DFT results

Fe6Co4PtNi [P4mm] / PBEsol / formation enthalpy: -0.02 eV/atom
La2InGe [Amm2] / PBEsol / formation enthalpy: -0.67 eV/atom
ZrRhCuSi2 [I-4m2] / PBEsol / formation enthalpy: -0.81 eV/atom
La3Bi7 [Cmmm] / PET-MAD-S 1.6 (machine-learned potential) / formation enthalpy: -0.74 eV/atom
Cs4Li4SeS3 [Cm] / HSE06 / formation enthalpy: -1.13 eV/atom
ZrPtZn [P-62m] / BEEF-vdW / formation enthalpy: -0.77 eV/atom
Sn6Ge2TeSe7 [I4/mmm] / PBEsol / formation enthalpy: -0.35 eV/atom
PtAgBi2 [P-3m1] / r2SCAN-L (remark: doubtful: it includes the strain energy of another functional's geometry) / formation enthalpy: -0.13 eV/atom
Sn3Si6C [Imm2] / MACE-MPA-0 (machine-learned potential) / formation enthalpy: 0.30 eV/atom
Cs2AgPbBrCl5 [I4] / LDA / formation enthalpy: -1.51 eV/atom
ThRuSi3 [I4mm] / PBEsol / formation enthalpy: -0.80 eV/atom
Tl2Cu2HfS4 [C2/m] / PET-MAD-S 1.6 (machine-learned potential) / formation enthalpy: -0.91 eV/atom
Y2VAsO8 [I-4] / PBEsol / formation enthalpy: -2.79 eV/atom
ordered Ta0.375Nb0.625 [P4/mmm] / HSE06 (remark: doubtful: it includes the strain energy of another functional's geometry) / formation enthalpy: 0.00 eV/atom
AgAl2In3Se8 [P-4] / PBEsol / formation enthalpy: -0.57 eV/atom
Sc5RuAl4 [P4/mmm] / HSE06 (remark: doubtful: it includes the strain energy of another functional's geometry) / formation enthalpy: -0.61 eV/atom